First-principles data

Cl6Na2WZr in P-3m1 by optB88-vdW → ΔHf -1.38 eV per atom
Ge7Pb5 in C2 by r²SCAN → ΔHf 0.26 eV per atom
MgS4SeZn4 in R3m by GGA-PBEsol → ΔHf -0.89 eV per atom
CoGe2MgN4 in Cm by LDA (remark: doubtful: it includes the strain energy of another functional's geometry) → ΔHf -0.16 eV per atom
AgCuIn4 in I422 by MACE-MPA-0 (machine-learned potential) → ΔHf 0.00 eV per atom
SSe5Sn3 in P3m1 by PBE+D3(BJ) → ΔHf -0.39 eV per atom
Hg2MgS2Se in I-4m2 by PET-OMAD-S (machine-learned potential) → ΔHf -0.59 eV per atom
MgO6Zn5 in P3m1 by LDA → ΔHf -1.94 eV per atom